Relaxed structures from a DFT study of interstitial O near the interface of amorphous Al2O3 on amorphous InGaZnO4

They can include metastable forms and reference structures, such as a clean host or a free molecule. Learned potentials proposed many of the starting structures, and made any amorphous part.

A periodic cell (Al52Ga20In20O159Zn20, charge -2), relaxed in r2SCAN:
271
Lattice="11 0 0 0 11 0 0 0 25.6374" pbc="T T T"
O 5.294 6.978 0.076
Ga 8.301 3.65 0.218
O 0.238 9.905 0.201
In 2.505 3.85 0.485
Zn 6.982 0.257 0.671
Zn 3.563 0.541 0.697
Ga 5.571 5.219 0.889
O 8.969 5.251 0.869
In 10.924 6.11 1.038
O 5.811 3.21 1.101
In 3.421 7.377 1.125
O 1.332 7.722 1.148
In 9.162 8.939 1.099
O 3.753 5.262 1.388
O 7.264 7.993 1.536
O 9.056 2.644 1.617
O 0.353 0.935 1.725
O 3.042 2.16 1.711
Zn 10.972 2.866 1.703
O 3.266 9.924 1.748
Zn 1.391 9.688 1.783
O 0.864 4.521 2.13
O 5.856 0.324 2.312
Ga 5.755 2.143 2.53
O 9.78 7.358 2.529
O 8.722 10.542 2.468
O 6.383 5.503 2.617
Zn 8.457 5.692 2.686
Ga 10.297 0.251 3.048
O 4.318 7.675 3.02
In 6.41 7.62 3.371
Ga 2.802 2.058 3.525
Zn 8.867 2.873 3.529
O 0.384 9.716 3.484
In 4.145 9.879 3.624
O 7.107 2.191 3.816
Zn 5.031 4.765 3.826
O 1.312 6.742 3.8
O 4.578 2.664 3.879
Ga 1.377 4.878 3.913
Ga 10.891 7.883 3.894
In 7.302 10.993 4.091
O 1.363 2.97 4.165
O 9.261 4.632 4.169
O 9.993 1.421 4.434
O 3.22 4.95 4.436
O 5.982 9.412 4.409
O 2.88 0.492 4.525
Zn 3.192 6.965 4.486
O 7.621 6.986 4.965
O 2.937 8.839 5.121
Zn 1.484 10.106 5.073
Ga 5.741 2.526 5.449
O 6.114 4.361 5.461
O 8.645 10.111 5.468
Zn 0.257 3.007 5.742
O 10.561 8.116 5.66
In 8.146 5.118 5.828
O 6.553 0.963 5.927
O 0.936 4.978 5.931
O 4.26 6.485 6.321
In 9.729 0.569 6.413
In 8.528 8.255 6.417
In 2.936 4.374 6.514
O 4.238 2.537 6.625
Zn 2.914 1.042 6.705
Zn 0.232 6.606 6.688
O 0.713 10.758 6.726
O 9.838 2.623 7.029
In 3.751 8.333 7.004
O 1.665 2.62 7.155
O 9.305 6.369 7.28
O 4.124 10.463 7.277
Zn 5.612 5.428 7.362
In 6.372 10.859 7.642
O 7.413 4.438 7.706
O 1.623 7.785 7.663
O 6.968 8.823 7.745
Ga 0.755 9.409 7.986
O 8.445 0.46 8.114
O 4.054 4.521 8.298
In 8.117 2.591 8.465
Ga 4.426 2.688 8.62
O 6.114 1.897 8.664
O 10.081 9.124 8.73
In 0.317 3.047 8.771
Zn 8.51 5.559 8.934
O 4.156 8.419 9.085
O 3.366 1.201 9.196
O 5.95 6.18 9.213
Ga 3.876 10.326 9.19
O 1.94 9.84 9.392
O 10.951 1.179 9.631
O 9.458 3.849 9.579
Zn 2.224 7.711 9.639
In 6.29 8.203 9.646
O 5.724 10.422 9.784
O 1.75 3.883 10.018
In 9.373 10.92 9.961
Zn 1.669 0.595 10.166
Ga 4.661 5.271 10.201
O 8.322 7.062 10.215
Ga 9.97 7.923 10.195
O 0.489 6.966 10.427
O 4.62 3.386 10.485
Zn 6.135 1.292 10.572
O 8.095 1.499 10.582
O 3.202 6.428 10.725
Ga 2.938 3.007 11.234
O 9.745 9.392 11.359
In 1.271 5.355 11.584
In 9.234 2.844 11.658
O 2.224 1.414 11.782
O 5.454 5.92 11.929
Zn 7.514 6.239 11.926
O 5.916 8.489 11.947
O 3.394 9.346 11.862
Ga 4.25 7.493 11.953
O 10.991 3.697 12.158
O 5.27 1.198 12.266
O 8.175 4.516 12.393
Zn 5.019 10.313 12.404
O 2.86 4.265 12.55
O 10.175 1.137 12.837
Ga 1 1.272 13.137
Ga 9.816 8.905 13.138
O 8.321 7.712 13.209
Zn 4.397 4.934 13.403
O 0.58 8.25 13.443
Ga 2.315 9.101 13.358
O 3.324 7.309 13.51
Ga 5.952 2.046 13.711
O 0.608 5.586 13.657
O 7.804 2.184 13.82
Ga 6.716 8.412 13.765
Al 0.039 3.97 13.908
O 5.903 3.858 13.996
O 1.562 10.74 13.974
Al 7.801 4.049 14.055
O 6.283 10.168 14.064
O 1.063 2.62 14.366
O 9.524 9.905 14.626
Al 0.68 6.949 14.675
In 9.324 1.043 14.815
O 9.518 3.833 14.838
O 7.505 5.556 15.039
O 3.154 9.2 15.109
O 5.771 7.584 15.218
Al 3.698 7.482 15.341
O 5.338 1.434 15.39
O 4.176 5.676 15.378
O 10.236 7.203 15.632
O 2.024 6.748 15.742
Al 2.004 10.405 15.723
Al 6.21 10.907 15.669
Al 5.874 5.643 15.841
O 3.107 3.402 15.907
Al 1.438 2.527 16.136
Al 8.668 6.459 16.075
Al 9.865 8.943 16.098
O 7.85 0.263 16.229
Al 2.532 5.062 16.176
O 2.275 0.996 16.326
O 10.575 1.859 16.435
O 0.743 4.263 16.412
O 8.214 8.216 16.366
O 0.507 9.616 16.404
Al 4.614 2.715 16.465
Al 9.878 3.555 16.685
O 5.785 4.05 16.79
O 5.554 9.729 16.779
Al 6.532 8.197 16.938
O 8.112 2.743 17.204
O 8.942 5.096 17.194
O 4.026 7.653 17.338
O 6.682 6.363 17.367
Al 7.327 4.244 17.632
O 2.749 10.123 17.658
Al 7.915 1.103 17.789
O 2.642 5.243 17.947
Al 4.241 9.314 17.883
O 4.301 1.871 17.966
O 1.558 2.526 18.127
Al 1.028 9.524 18.123
Al 2.638 1.01 18.194
O 10.293 3.449 18.535
Al 1.154 4.311 18.516
Al 2.876 6.888 18.485
O 1.442 7.894 18.608
O 10.224 9.036 18.571
O 6.505 0.504 18.657
O 9.353 0.75 18.745
Al 10.905 1.758 18.704
O 6.788 8.484 18.707
O 0.901 0.166 18.837
O 0.1 5.715 18.84
Al 7.218 6.783 19.146
Al 9.467 4.999 19.241
O 7.514 4.649 19.333
Al 10.727 7.382 19.291
O 8.952 6.793 19.352
Al 5.113 1.425 19.507
O 4.588 9.43 19.606
Al 9.484 10.243 19.664
Al 6.368 9.898 19.83
O 3.33 0.817 19.949
O 3.53 6.749 20.132
O 1.834 4.239 20.318
O 6.017 6.312 20.35
O 5.979 2.763 20.431
O 0.434 1.857 20.488
O 8.001 10.127 20.523
Al 1.011 0.148 20.727
Al 6.196 4.556 20.765
O 2.041 9.671 20.803
O 5.62 0.322 20.917
O 9.791 4.681 20.968
O 0.147 7.408 21.013
Al 3.755 10.311 21
Al 2.926 5.407 21.083
O 10.458 10.344 21.079
Al 4.977 7.472 21.259
Al 1.291 2.987 21.45
O 6.241 8.751 21.514
O 4.365 4.496 21.614
Al 6.592 1.637 21.789
Al 1.704 8.134 21.807
Al 0.073 5.751 21.86
O 3.62 8.416 22.13
O 8.248 2.323 22.188
O 1.863 6.252 22.214
Al 7.625 9.61 22.176
O 7.195 4.843 22.289
Al 8.858 4.16 22.393
O 1.054 0.371 22.536
O 2.666 2.413 22.483
O 0.475 3.966 22.637
O 3.92 10.943 22.792
Al 4.12 3.305 22.883
Al 10.625 10.192 22.864
O 7.062 0.141 23.032
O 5.129 6.651 22.983
O 9.098 9.024 22.955
O 5.6 2.371 23.1
O 9.774 5.921 23.112
Al 2.495 0.818 23.318
O 0.767 8.813 23.273
Al 6.549 5.835 23.641
Al 8.628 1.592 23.781
Al 9.234 7.438 23.788
Al 4.199 7.964 23.784
Al 5.399 10.826 23.79
O 10.014 0.527 24.115
O 9.319 3.48 24.139
Al 0.084 3.894 24.315
O 7.541 7.18 24.262
O 5.388 9.161 24.391
O 4.02 3.49 24.647
O 2.787 8.018 24.805
O 6.572 4.578 24.947
O 2.147 0.554 24.987
Al 5.701 2.659 24.963
Al 0.995 8.409 25.018
O 7.499 1.983 25.13
O 1.015 5.12 25.149
O 5.184 0.854 25.233
O 10.238 7.651 25.234
O 0.571 2.567 25.372
O 7.712 9.741 25.439
Al 0.409 0.717 25.484
Al 6.618 8.249 25.471

A periodic cell (Al52Ga20In20O159Zn20, charge -1, net moment 1 μB), relaxed in r2SCAN:
271
Lattice="11 0 0 0 11 0 0 0 25.6374" pbc="T T T"
O 7.589 9.553 0.079
Ga 8.292 3.745 0.288
O 0.233 9.911 0.266
In 2.563 3.929 0.491
O 5.671 7.173 0.617
Zn 6.939 0.259 0.666
Zn 3.53 0.531 0.677
O 9.018 5.31 1.004
O 5.798 3.182 1.142
Ga 5.655 5.266 1.078
In 10.986 6.125 1.132
In 3.554 7.524 1.092
O 1.4 7.715 1.129
In 9.22 8.931 1.203
O 3.805 5.393 1.281
O 3.071 2.195 1.641
O 9.056 2.659 1.599
O 3.312 9.824 1.611
Zn 10.966 2.904 1.657
O 0.392 0.984 1.756
Zn 1.424 9.637 1.837
O 0.938 4.483 2.185
O 5.823 0.268 2.329
O 7.56 7.785 2.332
O 8.787 10.586 2.498
Ga 5.793 2.103 2.566
O 9.922 7.452 2.595
O 6.353 5.416 2.837
Zn 8.411 5.891 2.806
Ga 10.363 0.295 3.096
O 4.348 7.724 3.069
Ga 2.853 2.033 3.442
Zn 8.823 2.916 3.501
O 0.432 9.752 3.536
In 4.261 9.887 3.498
O 7.156 2.068 3.813
O 1.261 6.739 3.806
O 4.609 2.656 3.902
Zn 5.035 4.696 4.025
Ga 1.392 4.884 3.973
Ga 10.923 7.963 4.044
In 6.208 7.438 4.088
In 7.376 10.905 4.148
O 2.929 0.387 4.193
O 9.289 4.621 4.182
O 1.611 3 4.335
Zn 3.096 7.067 4.406
O 10.086 1.479 4.486
O 3.247 5.107 4.6
O 5.958 9.47 4.601
O 7.911 6.937 5.149
O 2.984 8.856 5.146
Zn 1.635 10.216 5.054
Ga 5.743 2.413 5.503
O 8.777 10.049 5.501
O 6.195 4.215 5.565
Zn 0.144 2.937 5.652
O 10.724 8.144 5.836
O 0.854 4.886 5.901
In 8.3 5.021 5.945
O 6.701 0.954 5.997
O 5.048 6.824 5.978
In 2.806 4.043 6.414
In 9.77 0.548 6.477
O 4.171 2.331 6.605
In 8.707 8.243 6.639
O 0.839 10.764 6.742
Zn 0.332 6.512 6.767
In 4.012 8.334 6.898
O 9.761 2.624 7.041
Zn 2.761 0.928 7.093
O 1.519 2.515 7.178
Zn 5.661 5.418 7.287
O 4.199 10.427 7.317
O 9.463 6.296 7.424
O 1.788 7.658 7.607
In 6.384 10.835 7.68
O 7.461 4.441 7.784
O 7.052 8.829 7.829
Ga 0.827 9.255 7.84
O 4.031 4.524 8.053
O 8.464 0.418 8.164
In 8.096 2.561 8.495
Ga 4.429 2.707 8.555
O 10.135 9.039 8.615
O 6.093 1.881 8.665
In 0.252 3.039 8.788
Zn 8.555 5.512 9.02
O 4.222 8.331 9.025
O 3.334 1.171 9.118
O 5.938 6.126 9.202
Ga 3.884 10.22 9.214
O 1.965 9.758 9.311
Zn 2.273 7.596 9.544
O 10.953 1.138 9.598
O 9.449 3.803 9.649
In 6.32 8.145 9.665
O 5.69 10.396 9.85
O 1.7 3.896 9.993
In 9.37 10.928 10.006
Zn 1.657 0.499 10.101
Ga 9.999 7.89 10.118
Ga 4.686 5.283 10.238
O 8.327 7.058 10.229
O 4.545 3.415 10.379
O 0.5 6.919 10.377
Zn 6.12 1.279 10.565
O 8.068 1.503 10.593
O 3.209 6.398 10.726
Ga 2.885 3 11.178
O 9.762 9.353 11.296
In 1.208 5.317 11.585
O 2.192 1.389 11.691
In 9.214 2.843 11.697
O 3.394 9.342 11.797
Zn 7.531 6.257 11.95
Ga 4.233 7.486 11.939
O 5.907 8.466 11.949
O 5.446 5.909 11.952
O 5.211 1.216 12.236
O 10.979 3.656 12.252
Zn 5.026 10.313 12.327
O 8.133 4.517 12.385
O 2.834 4.226 12.528
O 10.119 1.05 12.75
Ga 0.942 1.257 13.019
Ga 9.802 8.925 13.094
O 8.31 7.73 13.21
Ga 2.303 9.107 13.294
Zn 4.372 4.891 13.376
O 0.556 8.269 13.407
O 3.277 7.34 13.48
O 0.582 5.604 13.63
Ga 5.925 2.026 13.681
O 7.777 2.166 13.768
Ga 6.698 8.424 13.752
O 1.542 10.739 13.886
O 5.875 3.836 14.001
Al 0.072 3.98 14.042
Al 7.76 4.041 14.039
O 6.26 10.178 14.045
O 0.993 2.494 14.332
Al 0.654 6.976 14.635
O 9.491 9.919 14.589
In 9.313 1.055 14.767
O 9.446 3.788 14.827
O 7.476 5.565 15.019
O 3.123 9.22 15.085
O 5.742 7.592 15.203
O 4.133 5.683 15.321
Al 3.658 7.495 15.3
O 5.318 1.435 15.369
O 10.216 7.228 15.606
Al 1.954 10.428 15.626
Al 6.189 10.914 15.65
O 1.987 6.768 15.723
O 3.076 3.389 15.827
Al 5.833 5.667 15.8
Al 8.65 6.478 16.032
Al 1.413 2.51 16.075
O 0.673 4.257 16.077
Al 2.462 5.041 16.068
Al 9.834 8.966 16.061
O 7.829 0.293 16.209
O 2.249 0.984 16.302
O 8.188 8.23 16.347
Al 4.597 2.744 16.404
O 0.476 9.658 16.358
O 10.535 1.861 16.466
Al 9.824 3.564 16.651
O 5.748 4.084 16.761
O 5.532 9.736 16.776
Al 6.511 8.201 16.915
O 8.073 2.793 17.227
O 8.927 5.132 17.178
O 6.646 6.373 17.349
O 3.966 7.652 17.28
Al 7.281 4.309 17.612
O 2.735 10.15 17.693
Al 7.893 1.136 17.762
O 2.523 5.205 17.843
Al 4.196 9.298 17.838
O 4.291 1.923 17.921
Al 2.63 1.041 18.139
O 1.538 2.573 18.051
Al 0.99 9.576 18.071
Al 2.736 6.869 18.324
O 10.313 3.504 18.488
O 1.37 7.937 18.544
O 10.182 9.088 18.54
O 6.478 0.52 18.633
Al 10.879 1.78 18.627
Al 1.151 4.3 18.624
O 9.316 0.8 18.745
O 6.737 8.488 18.697
O 0.868 0.2 18.817
O 0.111 5.741 18.872
Al 7.196 6.774 19.134
Al 9.453 5.039 19.207
O 7.465 4.731 19.321
O 8.935 6.827 19.315
Al 10.692 7.43 19.263
Al 5.111 1.501 19.463
O 4.543 9.332 19.625
Al 9.468 10.289 19.648
Al 6.371 9.952 19.785
O 3.326 0.88 19.881
O 3.449 6.732 19.94
O 1.863 4.238 20.332
O 5.939 6.377 20.333
O 0.434 1.911 20.434
O 5.98 2.792 20.44
O 7.982 10.162 20.502
Al 0.964 0.194 20.711
Al 4.833 7.751 20.745
Al 6.141 4.614 20.784
O 2.053 9.748 20.837
O 5.554 0.34 20.863
O 9.759 4.709 20.94
Al 3.743 10.462 20.943
O 0.102 7.472 20.99
Al 2.934 5.469 21.052
O 10.434 10.364 21.074
O 6.193 8.765 21.445
Al 1.282 2.995 21.468
O 4.363 4.56 21.614
Al 6.582 1.645 21.812
Al 0.042 5.785 21.821
Al 1.648 8.172 21.781
O 3.601 8.241 22.006
Al 7.579 9.603 22.135
O 8.247 2.331 22.229
O 1.815 6.276 22.153
O 7.171 4.854 22.299
Al 8.854 4.191 22.386
O 0.994 0.464 22.518
O 2.677 2.45 22.487
O 0.427 3.974 22.63
O 3.852 10.93 22.75
Al 4.127 3.365 22.905
Al 10.588 10.24 22.871
O 6.96 0.093 22.987
O 9.05 9.064 22.972
O 5.595 2.398 23.109
O 9.771 5.951 23.089
Al 2.453 0.851 23.309
O 0.742 8.856 23.278
O 4.997 6.416 23.57
Al 4.119 7.89 23.641
Al 6.56 5.758 23.716
Al 5.331 10.808 23.739
Al 9.263 7.467 23.788
Al 8.694 1.716 23.853
O 9.989 0.532 24.157
O 9.301 3.532 24.172
O 7.556 7.166 24.193
O 5.338 9.104 24.236
Al 0.088 3.916 24.327
O 4.039 3.465 24.668
O 2.801 8.064 24.761
O 2.12 0.536 24.967
Al 5.691 2.626 25.007
Al 1.005 8.428 25.038
O 6.675 4.599 25.095
O 5.17 0.801 25.21
O 7.489 1.952 25.154
O 1.01 5.126 25.185
Al 6.554 8.242 25.208
O 10.235 7.668 25.26
O 0.545 2.563 25.353
Al 0.408 0.722 25.526

A periodic cell (Al52Ga20In20O159Zn20), relaxed in r2SCAN:
271
Lattice="11 0 0 0 11 0 0 0 25.6374" pbc="T T T"
O 0.323 9.947 0.182
Ga 8.328 3.757 0.286
In 2.51 3.891 0.472
Zn 3.573 0.542 0.687
O 5.753 7.108 0.671
Zn 7.07 0.317 0.754
O 9.003 5.342 1.046
In 9.444 9.168 0.956
O 5.735 3.12 1.148
Ga 5.583 5.057 1.074
In 3.48 7.505 1.112
O 1.356 7.757 1.139
O 3.779 5.396 1.208
In 10.968 6.148 1.198
O 6.825 7.786 1.499
O 9.038 2.688 1.627
O 3.33 9.807 1.591
O 0.343 0.956 1.712
O 3.033 2.181 1.667
Zn 10.947 2.884 1.665
Zn 1.446 9.717 1.834
O 0.921 4.445 2.179
O 5.816 0.251 2.342
O 9.625 7.626 2.448
O 8.722 10.62 2.396
Zn 8.093 6.3 2.477
Ga 5.739 2.074 2.598
O 6.301 5.426 2.799
Ga 10.302 0.294 3.076
O 4.254 7.67 3.069
Ga 2.777 2.025 3.469
Zn 8.806 2.935 3.524
O 0.354 9.727 3.468
In 4.231 9.871 3.497
O 0.984 6.689 3.645
O 7.132 2.089 3.8
O 4.549 2.653 3.908
Ga 10.686 7.976 3.933
Zn 4.942 4.677 4.017
Ga 1.262 4.851 4.001
O 2.841 0.337 4.139
In 7.342 10.914 4.13
Zn 2.811 7.089 4.27
In 5.982 7.331 4.274
O 1.568 3 4.401
O 10.038 1.399 4.49
O 3.163 5.175 4.538
O 5.964 9.393 4.502
O 9.63 4.272 4.559
O 7.916 6.867 4.847
Zn 1.545 10.162 5.037
O 2.915 8.805 5.106
Ga 5.688 2.415 5.518
O 6.161 4.221 5.51
O 8.725 10.039 5.456
Zn 10.952 3.075 5.644
O 10.614 8.121 5.727
O 6.575 0.892 5.936
In 8.255 5.005 5.892
O 0.902 4.982 5.956
O 5.039 6.809 6.106
In 2.754 4.038 6.404
In 9.753 0.516 6.482
In 8.62 8.225 6.545
O 4.121 2.324 6.593
O 0.807 10.73 6.738
Zn 0.255 6.576 6.753
In 3.86 8.29 6.92
Zn 2.689 0.94 7.108
O 9.728 2.545 7.114
O 1.462 2.525 7.174
O 9.343 6.329 7.343
O 4.109 10.392 7.295
Zn 5.644 5.376 7.366
O 1.722 7.705 7.613
O 7.427 4.421 7.747
In 6.334 10.808 7.658
O 6.988 8.779 7.751
Ga 0.804 9.313 7.94
O 3.994 4.505 8.031
O 8.405 0.367 8.146
In 8.071 2.546 8.51
O 6.06 1.872 8.638
Ga 4.393 2.706 8.557
O 10.105 9.041 8.635
In 0.229 3.02 8.804
Zn 8.504 5.514 8.996
O 4.182 8.312 9.029
O 3.314 1.16 9.117
Ga 3.86 10.211 9.209
O 5.933 6.096 9.254
O 1.949 9.762 9.377
O 10.94 1.104 9.593
O 9.419 3.822 9.645
Zn 2.248 7.584 9.573
In 6.296 8.135 9.638
O 5.687 10.374 9.791
O 1.682 3.885 10.009
In 9.338 10.914 9.995
Zn 1.647 0.516 10.145
Ga 9.977 7.892 10.142
O 8.306 7.062 10.214
Ga 4.691 5.277 10.324
O 4.534 3.412 10.381
O 0.48 6.911 10.371
Zn 6.103 1.253 10.544
O 8.055 1.508 10.577
O 3.206 6.403 10.755
Ga 2.877 3.009 11.194
O 9.748 9.357 11.31
In 1.198 5.316 11.595
O 2.202 1.398 11.719
In 9.193 2.848 11.711
O 3.401 9.356 11.814
O 5.443 5.919 12.001
Zn 7.534 6.271 11.959
Ga 4.235 7.502 11.963
O 5.91 8.477 11.953
O 5.232 1.208 12.232
O 10.961 3.665 12.26
O 8.129 4.532 12.398
Zn 5.017 10.316 12.386
O 2.841 4.241 12.533
O 10.118 1.06 12.758
Ga 0.939 1.269 13.036
Ga 9.806 8.936 13.11
O 8.318 7.736 13.22
Ga 2.304 9.118 13.307
Zn 4.363 4.894 13.423
O 0.562 8.276 13.409
O 3.277 7.356 13.501
O 0.598 5.609 13.643
Ga 5.939 2.032 13.678
O 7.792 2.18 13.764
Ga 6.706 8.429 13.761
O 1.541 10.75 13.895
O 5.878 3.836 14.016
Al 0.068 3.991 14.048
Al 7.761 4.056 14.056
O 6.269 10.184 14.062
O 0.998 2.513 14.342
Al 0.671 6.985 14.642
O 9.503 9.929 14.606
In 9.324 1.066 14.778
O 9.451 3.806 14.846
O 7.483 5.576 15.043
O 3.14 9.242 15.095
O 5.756 7.608 15.223
O 4.145 5.701 15.341
Al 3.669 7.516 15.317
O 5.331 1.446 15.37
O 10.234 7.239 15.613
Al 1.966 10.447 15.627
O 1.998 6.785 15.742
Al 6.204 10.929 15.663
O 3.09 3.405 15.833
Al 5.844 5.691 15.827
Al 8.672 6.488 16.039
Al 1.425 2.525 16.085
O 0.685 4.271 16.105
Al 2.473 5.056 16.083
Al 9.854 8.976 16.077
O 7.844 0.315 16.22
O 2.264 0.998 16.309
Al 4.616 2.762 16.404
O 8.209 8.237 16.365
O 0.499 9.669 16.365
O 10.549 1.874 16.477
Al 9.84 3.579 16.668
O 5.762 4.101 16.777
O 5.558 9.755 16.8
Al 6.534 8.217 16.933
O 8.092 2.817 17.247
O 8.946 5.152 17.202
O 3.984 7.673 17.294
O 6.655 6.39 17.378
Al 7.294 4.331 17.63
O 2.762 10.171 17.715
Al 7.922 1.159 17.771
O 4.314 1.937 17.924
O 2.548 5.22 17.857
Al 4.219 9.316 17.854
Al 2.655 1.057 18.142
O 1.56 2.583 18.065
Al 1.015 9.589 18.073
Al 2.756 6.885 18.332
O 10.337 3.518 18.505
O 10.204 9.099 18.541
O 6.507 0.549 18.649
Al 10.906 1.794 18.644
Al 1.175 4.312 18.63
O 1.393 7.955 18.562
O 6.766 8.508 18.719
O 0.893 0.206 18.832
O 9.343 0.819 18.758
O 0.138 5.753 18.897
Al 9.476 5.053 19.213
Al 7.223 6.793 19.151
O 7.479 4.752 19.344
O 8.962 6.842 19.339
Al 10.716 7.446 19.274
Al 5.136 1.535 19.466
O 4.583 9.356 19.646
Al 9.508 10.306 19.651
Al 6.41 9.986 19.784
O 3.349 0.906 19.897
O 3.475 6.762 19.95
O 1.903 4.251 20.34
O 5.973 6.41 20.368
O 0.472 1.916 20.452
O 5.986 2.827 20.464
O 8.019 10.18 20.509
Al 1.022 0.2 20.713
Al 6.168 4.648 20.809
Al 4.866 7.782 20.753
O 5.585 0.37 20.873
O 9.778 4.713 20.948
O 2.124 9.75 20.864
Al 3.799 10.501 20.949
O 0.133 7.483 21.003
Al 2.965 5.49 21.056
O 10.486 10.372 21.073
Al 1.327 3.004 21.473
O 6.218 8.797 21.494
O 4.398 4.617 21.662
Al 6.596 1.67 21.818
Al 0.073 5.785 21.807
Al 1.703 8.165 21.779
O 3.661 8.185 22.059
Al 7.625 9.628 22.138
O 8.261 2.358 22.239
O 1.839 6.278 22.162
O 7.19 4.888 22.344
Al 8.869 4.205 22.39
O 1.052 0.461 22.531
O 2.731 2.456 22.481
O 0.469 3.982 22.637
O 3.918 10.907 22.778
Al 4.156 3.396 22.925
Al 10.648 10.243 22.858
O 7.009 0.119 23.001
O 9.101 9.069 22.96
O 5.622 2.419 23.127
O 9.805 5.935 23.096
Al 2.522 0.857 23.302
O 0.806 8.86 23.265
Al 4.191 7.887 23.695
Al 8.695 1.706 23.849
Al 6.606 5.771 23.786
O 5.023 6.392 23.799
Al 9.304 7.466 23.756
Al 5.396 10.778 23.777
O 10.03 0.559 24.153
O 9.316 3.548 24.193
Al 0.091 3.98 24.322
O 7.614 7.181 24.257
O 5.41 9.087 24.345
O 4.051 3.453 24.693
O 2.847 8.058 24.795
O 2.177 0.6 24.968
Al 5.697 2.571 25.001
Al 1.055 8.402 25.001
O 5.21 0.783 25.231
O 7.514 1.969 25.174
O 6.706 4.59 25.155
O 0.987 5.185 25.215
O 10.294 7.683 25.209
Al 6.723 8.332 25.302
O 0.583 2.621 25.354
Al 0.458 0.781 25.47
O 7.761 9.727 25.55
